## Pd2Tl3 [P-3m1], -2.4% biaxial strain in the (10-10) plane
GGA-PBEsol results
frequency of the lowest Γ-point optical mode (negative values denote imaginary frequencies): 54.08 cm^-1

## SrNiLiGa [R3m]
LDA (VWN) results
DOS within ~0.2 eV of E<sub>F</sub>: 0.659 states/eV per atom
average Fermi velocity: 4.133 10⁵ m/s

## Bi4Al3GaO12 [P-1]
B3LYP results
computed electronic band gap: 4.12 eV

## HfSiO4 [I41/amd], +1.5% biaxial strain in the (001) plane
GGA-PBEsol results
computed min. direct gap: 5.547 eV

## Ba2SrSnO [P4/mmm]
HISS results
computed electronic band gap: 0.00 eV

## antifluorite dimagnesium carbide, +3% (001) biaxial strain, out-of-plane dimension fixed
vdW-DF-cx results
computed min. direct gap: 0.846 eV

## tetragonal palladium(II) selenide (PdSe) [P4<sub>2</sub>/mmc, No. 131], under an applied pressure of 6 GPa
GGA-PBEsol results
ΔV/V<sub>0</sub>: -6.380 %

## Ba2SrO3 [P-3m1]
optB88-vdW results
V/N: 19.9 A^3/atom

## monoclinic Sn<sub>3</sub>SiGe<sub>4</sub> [Pm, No. 6]
GGA-PBEsol results
DOS within ~0.4 eV of E<sub>F</sub>: 0.105 states/eV per atom
largest normal-mode wavenumber at the simulation cell's Brillouin-zone center: 353.0 cm^-1
energy of mixing ΔE<sub>mix</sub> (reference states: SnGe and SiGe, both in space group Pmna): 28.25 meV per atom

## rhombohedral sodium gallate (NaGaO<sub>2</sub>) [R-3m, No. 166], biaxial ε<sub>∥</sub> = +3%, (0001) plane
GGA-PBEsol results
remark: without LO-TO splitting
highest-frequency Γ mode without LO–TO splitting: 523 cm^-1

## AgCuHgSnTe4 [I-4], at 8 GPa
r2SCAN meta-GGA results
V/N: 28.2 A^3/atom

## Ba2ZrTaO6 [Fm-3m]
PET-OMAD-S (machine-learned potential) results
isotropic shear modulus μ (Hill approximation): 91.77 GPa
Hill Young's modulus E<sub>H</sub>: 233.8 GPa
elastic stiffness c11: 345.8 GPa
elastic stiffness c12: 85.50 GPa
elastic stiffness c44: 72.41 GPa
Poisson's ratio (Voigt–Reuss–Hill average): 0.274